crystal & space group & method & B_0 [GPa] \\
\hline
BiMg2SbO6 & R3 & r2SCAN & 134 \\